First-principles data

crystal; space group; functional; remark; result
Y12Cu5In; Immm; revTPSS; -; heat of formation -0.19 eV per atom
tetragonal Sb3ZnZr2; #115; r2SCAN+rVV10; -; "shear modulus μ 56 GPa; elastic modulus 140 GPa"
monoclinic Cu2MoO5; #12; r2SCAN+U; -; bulk modulus B 64 GPa
orthorhombic MgSe3Zn2; #36; r²SCAN; -; bulk modulus B 59 GPa
Ag2AuF; R3m; r²SCAN; -; net magnetic moment μ 0.00 μB per atom
orthorhombic GaO6Y3; #36; r²SCAN; -; net magnetic moment μ 0.00 μB per atom
tetragonal Ag2BeSiTe4; #82; r2SCAN+rVV10; -; "mass per unit volume 5.74 g/cc; E_compound − E_competing phases 4 meV atom⁻¹; atomization energy per atom 3.31 eV per atom"
orthorhombic F8Li5Mn; #65; r2SCAN+U; without LO-TO splitting; top zone-centre optical mode 615 cm-1